TiPt2Cu (111) (space group P4/mmm); the study of adsorption in HSE06+D4 (starting from r2SCAN's structures); adsorption energy of hydrogen from HSE06 with the D4 dispersion correction: -0.67 eV; energy of adsorption of CO from the D4-corrected HSE06 hybrid functional: -1.44 eV; hydrogen adsorption energy minus CO adsorption energy from HSE06 with the D4 dispersion correction: 0.77 eV
Rh3B (space group Cmcm), (010) surface; the study of adsorption in HSE06+D4 (starting from r2SCAN's structures); adsorption energy of hydrogen from HSE06 with the D4 dispersion correction: -0.72 eV
hexagonal TaSi2 (0001); the study of adsorption in HSE06+D4 (starting from r2SCAN's structures); adsorption energy of hydrogen from HSE06 with the D4 dispersion correction: -0.503 eV
K2Au3 (001) (space group Immm); the study of adsorption in HSE06+D4 (starting from r2SCAN's structures); adsorption energy of hydrogen from HSE06 with the D4 dispersion correction: 0.16 eV